Computed values

Task: estimate the DFT (PBEsol) result for ordered Ge0.875Si0.125 (P1, No. 1).
Answer: calculated gap between filled and empty levels 0.194 eV

Task: estimate the hybrid DFT (HSE06) result for a titanium-on-rhodium substitution (TiRh) in CuRhSnSe4 (Imma, No. 74) (1-in-4 replacement).
Answer: calculated gap between filled and empty levels 0.490 eV, net spin moment of the cell 0.997 μB and largest spin moment on one atom 0.869 μB

Task: estimate the hybrid DFT (HSE06) result for a germanium-on-oxygen substitution (GeO) (6-fold site) in hexagonal lanthanum oxide (P-3m1, No. 164) (1-in-18 replacement) (remark: doubtful: the k-mesh, or the interpolation on it, may be too coarse).
Answer: calculated gap between filled and empty levels 0.648 eV

Q: What does DFT (r2SCAN) give for a copper-on-palladium substitution (CuPd) (site 2 of 3) in vysotskite (palladium sulfide) (1-in-16 replacement)?
A: The calculated gap between filled and empty levels is 0.000 eV.

Task: estimate the hybrid DFT (HSE06) result for Co substituting for Si in Ba3SiO5 (I4/mcm) (1 in 4).
Answer: calculated gap between filled and empty levels 2.229 eV, net spin moment of the cell 5 μB and largest spin moment on one atom 3.150 μB

Q: What does WC give for a neutral sulfur monovacancy (VS) (next to 1 Bi and 2 La) in Rb2LaBiS4 (P2/m, No. 10) (32-atom simulation cell)?
A: The calculated gap between filled and empty levels is 0.912 eV.

Task: estimate the DFT (PBEsol) result for a germanium-on-oxygen substitution (GeO) (site 2 of 4) in monocalcium aluminate (P21/m, No. 11) (1-in-32 replacement).
Answer: calculated gap between filled and empty levels 1.315 eV

Q: What does SOGGA give for B substituting for S in Zr2PdS4 (I41/amd) (1 in 16) (remark: doubtful: the moment doesn't fit the electron count, so bands are partly filled on this k-mesh)?
A: The calculated gap between filled and empty levels is 0.000 eV.

Q: What does hybrid DFT (HSE06) give for Cu4InSb (F-43m)?
A: The calculated gap between filled and empty levels is 0.000 eV.

Task: estimate the M06-2X result for a selenium-on-chlorine substitution (SeCl) in Cs2NaUCl6 (Fm-3m, No. 225) (doped with 16.7% selenium).
Answer: calculated gap between filled and empty levels 5.314 eV, net spin moment of the cell 2 μB and largest spin moment on one atom 2.055 μB

Q: What does DFT-LDA give for a zinc-on-indium substitution (ZnIn) in AgCuInGaSe4 (I-4, No. 82) (1-in-4 replacement)?
A: The calculated gap between filled and empty levels is 0.000 eV.

Q: What does DFT (PBEsol) give for Ag2HgSnS2Se2 (C2, No. 5)?
A: The calculated gap between filled and empty levels is 0.017 eV.

Task: estimate the rVV10 result for As substituting for Se (site 1 of 4) in Ti2Sn3S6Se4 (P3m1) (1 in 12).
Answer: calculated gap between filled and empty levels 0.000 eV

Task: estimate the DFT (PBEsol) result for a neutral nickel antisite on the selenium site (NiSe) in a sheet of nickel diselenide (36-atom simulation cell).
Answer: calculated gap between filled and empty levels 0.059 eV

Task: estimate the B3LYP result for a neutral lanthanum monovacancy (v_La) in lanthanum vanadate (I41/a, No. 88) (48-atom simulation cell) (remark: doubtful: the run may have ended in a false, metastable or unconverged electronic or spin state).
Answer: calculated gap between filled and empty levels 0.000 eV

Q: What does hybrid DFT (HSE06) give for Eu substituting for Gd in GdNbO4 (C2/c) (1 in 4)?
A: The calculated gap between filled and empty levels is 3.562 eV, the net spin moment of the cell is 27 μB and the largest spin moment on one atom is 6.940 μB.

Task: estimate the DFT (r2SCAN) result for Mn substituting for V in MgVO3 (Cmcm) (1 in 8).
Answer: calculated gap between filled and empty levels 0.111 eV

Q: What does r²SCAN+D3(BJ) give for a silicon-on-antimony substitution (SiSb) (next to 4 In) in In3Ga3As4Sb2 (Pmm2, No. 25) (1-in-4 replacement)?
A: The calculated gap between filled and empty levels is 0.000 eV.

Task: estimate the DFT (r2SCAN) result for a niobium-on-scandium substitution (Nb_Sc) in scheelite scandium vanadate (1-in-8 replacement).
Answer: calculated gap between filled and empty levels 0.399 eV

Q: What does r²SCAN+rVV10 give for ordered MoS0.75Se0.25Te (P3m1, No. 156)?
A: The calculated gap between filled and empty levels is 0.000 eV.

Task: estimate the GFN1-xTB (tight binding) result for Ga substituting for Ge in GeSi2 (P63/mmc) (1 in 12).
Answer: calculated gap between filled and empty levels 0.000 eV

Task: estimate the AM05 result for Pt substituting for Li in FrLiPo (P4/nmm) (1 in 8) (remark: doubtful: the moment doesn't fit the electron count, so bands are partly filled on this k-mesh).
Answer: calculated gap between filled and empty levels 0.000 eV

Q: What does DFT (r2SCAN) give for a neutral lanthanum monovacancy (VLa) in lanthanum niobate (P21, No. 4) (24-atom simulation cell)?
A: The calculated gap between filled and empty levels is 0.700 eV.

Task: estimate the DFT (r2SCAN) result for Sb substituting for Ti in TiS2 (I41/amd) (1 in 8).
Answer: calculated gap between filled and empty levels 0.000 eV

Q: What does DFT-LDA give for a neutral oxygen self-interstitial (O_i) in lead squarate (I41/amd, No. 141) (36-atom simulation cell)?
A: The calculated gap between filled and empty levels is 0.474 eV.

Task: estimate the optB86b-vdW result for I substituting for At (site 3 of 3) in TaAt4 (C2/m) (1 in 24).
Answer: calculated gap between filled and empty levels 0.192 eV

Task: estimate the DFT (r2SCAN) result for C substituting for P (9-fold site) in TiIrP (P31m) (1 in 9).
Answer: calculated gap between filled and empty levels 0.000 eV

Task: estimate the DFT (PBEsol) result for a neutral arsenic monovacancy (VAs) (next to 2 Al and 2 In) in ordered In0.75Al0.25As0.5Sb0.5 (Pmm2, No. 25) (32-atom simulation cell).
Answer: calculated gap between filled and empty levels 0.000 eV

Q: What does hybrid DFT (HSE06) give for a neutral germanium monovacancy (VGe) (site 2 of 3) in Sn3Si4Ge7 (R3, No. 146) (28-atom simulation cell) (remark: doubtful: a label or description may not fit the structure that was computed)?
A: The calculated gap between filled and empty levels is 0.000 eV, the net spin moment of the cell is 0.500 μB and the largest spin moment on one atom is 0.162 μB.

Task: estimate the DFT (PBEsol) result for a neutral copper interstitial defect (Cu_i) in CdZn2STe2 (C222, No. 21) (24-atom simulation cell).
Answer: calculated gap between filled and empty levels 0.000 eV

Task: estimate the DFT (PBEsol) result for a gallium-on-vanadium substitution (Ga_V) in alpha-vanadium pentoxide (1-in-8 replacement).
Answer: calculated gap between filled and empty levels 0.000 eV

Task: estimate the DFT (PBEsol) result for a tin-on-gallium substitution (SnGa) (site 2 of 2) in Ga2AlB2As5 (R3m, No. 160) (1-in-6 replacement).
Answer: calculated gap between filled and empty levels 0.000 eV and calculated widest gap near the Fermi level 0.259 eV